Computed values

Cu Σ5(310) STGB / r²SCAN (VASP, on a learned potential's structure, cutoff ev: 450, mesh ang: 45) / boundary energy 0.968 J/m²